Calculated properties

| crystal | functional | remark | result |
|---|---|---|---|
| GaSb–GaAs mixed crystal with 20% GaAs and Ge impurities at a density of 10^15.3 cm⁻³ (growth conditions: 550 °C, anion share 0.42) | VASP (PBEsol) | - | log10 of the hole concentration in cm⁻³ 18.58; acceptor binding energy 0.0139 eV; log₁₀(compensating charge density/cm⁻³) 12.42; supersaturation expressed as a chemical potential difference -1.13 eV |
| Ga-doped Si (10^20.7 cm⁻³) grown at 1125 °C | Our DFT code (r2SCAN) | - | log10 of the hole concentration in cm⁻³ 20.70; acceptor binding energy 0.0398 eV; log₁₀(compensating charge density/cm⁻³) 15.73; supersaturation expressed as a chemical potential difference 0.178 eV |
| Al-doped 4H-SiC (N_Al = 10^17.55 cm⁻³, T_growth = 1500 °C, anion share = 1) | Our DFT code (r2SCAN) | - | log10 of the hole concentration in cm⁻³ 17.13; supersaturation expressed as a chemical potential difference -1.46 eV |
| crystal of InP grown at anion share 0.93 and a temperature of 1000 °C, with beryllium doping of 10^16.5 per cm³ | HSE (33% exact exchange) defect energies in mass action | - | log10 of the hole concentration in cm⁻³ 16.49; log₁₀(compensating charge density/cm⁻³) 14.69; supersaturation expressed as a chemical potential difference -0.157 eV |
| GaAs with dopant densities of 10^19 cm⁻³ for Be and 10^18.2 cm⁻³ for Te after growth at 600 °C with anion share 0.55 | VASP (PBEsol) | - | log10 of the hole concentration in cm⁻³ 18.93; log₁₀ solid solubility (cm⁻³) 20.54; supersaturation expressed as a chemical potential difference -0.323 eV |
| InSe with dopant densities of 10^17.35 cm⁻³ for Cd and 10^17 cm⁻³ for Sn after growth at 650 °C with anion share 0.85 | Our DFT code (r2SCAN) | - | log10 of the hole concentration in cm⁻³ 16.99; log₁₀(compensating charge density/cm⁻³) 16.83; log₁₀ solid solubility (cm⁻³) 18.01; supersaturation expressed as a chemical potential difference -0.159 eV |
| crystal of SnO grown at anion share 1 and a temperature of 520 °C, with sodium doping of 10^18.7 per cm³ | Our DFT code (r2SCAN) | - | log10 of the hole concentration in cm⁻³ 19.37; acceptor binding energy 0.0606 eV; supersaturation expressed as a chemical potential difference -0.248 eV |
| crystal of SnSe grown at anion share 0.9 and a temperature of 350 °C, with sodium doping of 10^18.92 per cm³ | VASP (PBEsol with hybrid band edges) | - | log10 of the hole concentration in cm⁻³ 18.92; log₁₀(compensating charge density/cm⁻³) 12.96; supersaturation expressed as a chemical potential difference -0.167 eV |
| crystal of WSe2 grown at anion share 0.6 and a temperature of 1100 °C, with niobium doping of 10^19.47 per cm³ | VASP (PBEsol) | - | log10 of the hole concentration in cm⁻³ 19.30; log₁₀ solid solubility (cm⁻³) 21.23; supersaturation expressed as a chemical potential difference -0.984 eV |
| crystal of MoTe2 grown at anion share 0.8 and a temperature of 800 °C, with niobium doping of 10^19.5 per cm³ | VASP (PBEsol with hybrid band edges) | - | log10 of the hole concentration in cm⁻³ 18.91; acceptor binding energy 0.110 eV; supersaturation expressed as a chemical potential difference -0.564 eV |
| crystal of GaAs grown at anion share 0.45 and a temperature of 800 °C, with magnesium doping of 10^18.3 per cm³ | VASP (PBEsol with hybrid band edges) | - | log10 of the hole concentration in cm⁻³ 18.30; acceptor binding energy 0.0203 eV; log₁₀(compensating charge density/cm⁻³) 15.1; supersaturation expressed as a chemical potential difference -0.140 eV |
| crystal of ZnTe grown at anion share 0.7 and a temperature of 1000 °C, with lithium doping of 10^15.6 per cm³ | Our DFT code (r2SCAN) | - | log10 of the hole concentration in cm⁻³ 18.94; log₁₀(compensating charge density/cm⁻³) 12.54; log₁₀ solid solubility (cm⁻³) 20.64; supersaturation expressed as a chemical potential difference -1.49 eV |
| crystal of CuI grown at anion share 1 and a temperature of 200 °C, with sodium doping of 10^15.1 per cm³ | VASP (PBEsol with hybrid band edges) | - | log10 of the hole concentration in cm⁻³ 19.03; log₁₀(compensating charge density/cm⁻³) 16.09; log₁₀ solid solubility (cm⁻³) 15.68; supersaturation expressed as a chemical potential difference -0.0549 eV |
| crystal of GaP grown at anion share 0.35 and a temperature of 900 °C, with beryllium doping of 10^19.1 per cm³ | VASP (PBEsol with hybrid band edges) | - | log10 of the hole concentration in cm⁻³ 18.97; acceptor binding energy 0.0392 eV; supersaturation expressed as a chemical potential difference -0.188 eV |
| CuI, doped with 10^15.1 cm⁻³ S, grown at 200 °C with anion share 1 | VASP (PBEsol with hybrid band edges) | - | log10 of the hole concentration in cm⁻³ 19.03; acceptor binding energy 0.327 eV; log₁₀(compensating charge density/cm⁻³) 16.12; log₁₀ solid solubility (cm⁻³) 17.54; supersaturation expressed as a chemical potential difference -0.115 eV |
| crystal of GaAs grown at anion share 0.67 and a temperature of 400 °C, with zinc doping of 10^18.5 per cm³ | VASP (PBEsol with hybrid band edges) | - | log10 of the hole concentration in cm⁻³ 18.50; acceptor binding energy 0.0223 eV; supersaturation expressed as a chemical potential difference -0.165 eV |
| CuGaSe2, doped with 10^18.8 cm⁻³ Be, grown at 650 °C with anion share 1 and copper share 0.75 | VASP (PBEsol with hybrid band edges) | - | log10 of the hole concentration in cm⁻³ 17.71; log₁₀(compensating charge density/cm⁻³) 20.23; supersaturation expressed as a chemical potential difference -0.354 eV |
| GaSb grown in a hydrogen ambient (10^−1 bar, 700 °C, anion share 0.7) with Zn at a doping level of 10^19.95 cm⁻³ and given a post-growth anneal at 400 °C | HSE (33% exact exchange) defect energies in mass action | - | log10 of the hole concentration in cm⁻³ 19.95; log₁₀(compensating charge density/cm⁻³) 16.48; supersaturation expressed as a chemical potential difference -0.371 eV |
| crystal of ZnTe grown at anion share 0.2 and a temperature of 690 °C, with arsenic doping of 10^18.2 per cm³ | VASP (PBEsol with hybrid band edges) | - | log10 of the hole concentration in cm⁻³ 18.02; acceptor binding energy 0.0495 eV; supersaturation expressed as a chemical potential difference -0.262 eV |
| WS2, doped with 10^20.6 cm⁻³ Nb, grown at 900 °C with anion share 0.8 | Our DFT code (r2SCAN) | - | log10 of the hole concentration in cm⁻³ 20.60; acceptor binding energy 0.110 eV; log₁₀ solid solubility (cm⁻³) 20.74; supersaturation expressed as a chemical potential difference -0.100 eV |
| 10^20.47 cm⁻³ Ga-doped Ge after growth at 900 °C in 10^0 bar of hydrogen followed by an anneal at 725 °C | VASP (PBEsol with hybrid band edges) | - | log10 of the hole concentration in cm⁻³ 20.47; log₁₀ solid solubility (cm⁻³) 20.67 |
| crystal of CdTe grown at anion share 0.42 and a temperature of 950 °C, with arsenic doping of 10^18.35 per cm³ | VASP (PBEsol with hybrid band edges) | - | log10 of the hole concentration in cm⁻³ 17.84; acceptor binding energy 0.0729 eV; log₁₀(compensating charge density/cm⁻³) 17.79; supersaturation expressed as a chemical potential difference -0.145 eV |
| crystal of GaSe grown at anion share 1 and a temperature of 700 °C, with cadmium doping of 10^17.1 per cm³ | HSE06 defect energies in mass action | - | log10 of the hole concentration in cm⁻³ 15.85; log₁₀(compensating charge density/cm⁻³) 13.99; supersaturation expressed as a chemical potential difference 0.224 eV |
| crystal of BP grown at anion share 0.8 and a temperature of 830 °C, with beryllium doping of 10^17.4 per cm³ | VASP (PBEsol with hybrid band edges) | - | log10 of the hole concentration in cm⁻³ 17.28; acceptor binding energy 0.0792 eV; log₁₀ solid solubility (cm⁻³) 17.59; supersaturation expressed as a chemical potential difference -0.0821 eV |
| SnS grown in a hydrogen ambient (10^−2 bar, 300 °C, anion share 1) with Tl at a doping level of 10^18.5 cm⁻³ and given a post-growth anneal at 250 °C | Our DFT code (r2SCAN) | hydrogen from H2 or its compound with the anion, whichever gives it the lower chemical potential | log10 of the hole concentration in cm⁻³ 19.45; log₁₀ solid solubility (cm⁻³) 19.92; supersaturation expressed as a chemical potential difference -0.238 eV |
| (P, O)-codoped MoS2 (10^19.2 and 10^16.6 cm⁻³, respectively) grown at 1100 °C with anion share 0.55 under a hydrogen partial pressure of 10^−4 bar and post-annealed at 600 °C | HSE06 defect energies with mass action | hydrogen from H2 or its compound with the anion, whichever gives it the lower chemical potential | log10 of the hole concentration in cm⁻³ 17.75; supersaturation expressed as a chemical potential difference 0.165 eV |
| germanium doped with 10^19.92 gallium atoms/cm³ and 10^20 tin atoms/cm³ at a growth temperature of 900 °C | HSE (25% exact exchange in Si, 33% in Ge) defect energies with mass action | - | log10 of the hole concentration in cm⁻³ 19.92 |
| crystal of ZnSe grown at anion share 0 and a temperature of 1000 °C, with nitrogen doping of 10^16.89 per cm³ | VASP (PBEsol) | - | log10 of the hole concentration in cm⁻³ 16.81; acceptor binding energy 0.0820 eV; log₁₀ solid solubility (cm⁻³) 19.16; supersaturation expressed as a chemical potential difference -0.804 eV |
| ZnTe, doped with 10^19.8 cm⁻³ P, grown at 1000 °C with anion share 0.3 | HSE (33% exact exchange) defect energies in mass action | - | log10 of the hole concentration in cm⁻³ 19.77; log₁₀(compensating charge density/cm⁻³) 18.38 |